Computed values

| compound | system | method | remark | reaction energy (each species adsorbed separately) [eV] |
|---|---|---|---|---|
| HCHO* → HCO* + H* on Mo(110) precovered with 10.7 O/nm² | 1.12 nm² of surface per periodic cell | optB88-vdW//rev-vdW-DF2 | not checked against measurements; the layer rearranges into a lower form than its reference; the layer has a lower arrangement that the search missed | -0.09 |
| step Ir(C8H12)* + O* → Ir* + cyclo-CH(O)CH2CH2CHCHCH2CH2CH* on Ir(100) | cod: 1,5-cyclooctadiene | r2SCAN+rVV10//rev-vdW-DF2 | this method puts whole depositions too far uphill | 0.84 |
| SiBr2CH3* → CH3* + SiBr2* on the Si-terminated ZrSi2(021) surface (c < a < b) | - | r2SCAN+rVV10//rev-vdW-DF2 | not checked against measurements | -0.35 |
| the reaction Si2H6* → SiH3SiH2* + H* on Ru/Si-terminated CsCl-type RuSi(110) precovered with 14.4 Si per nm² | 0.97 nm² cell | rev-vdW-DF2 | not checked against measurements; the surface itself rearranges | -0.46 |
| surface reaction CH3CHCH2N(CH3)CH3_ads → CH3CHCH2_ads + N(CH3)2_ads on Ni2Al3(10-11), Al termination | - | RPBE//rev-vdW-DF2 | not checked against measurements | -1.11 |
| the reaction COOH* → CO* + OH* on Al/Cu-terminated η2-CuAl(001) (axes b < c < a) | - | r2SCAN+rVV10//rev-vdW-DF2 | not checked against measurements | -0.10 |
| the reaction (Cp)* → cyclo[CCHCHCHCH]* + H* on Si-terminated hexagonal MoSi2(10-11) | - | RPBE//rev-vdW-DF2 | not checked against measurements | -0.31 |
| dissociation of adsorbed SiH3CH2CHCH2 into adsorbed SiH2CH2CHCH2 and H on the Co/Si-terminated CoSi2(110) surface | - | r2SCAN+rVV10//rev-vdW-DF2 | not checked against measurements | -1.22 |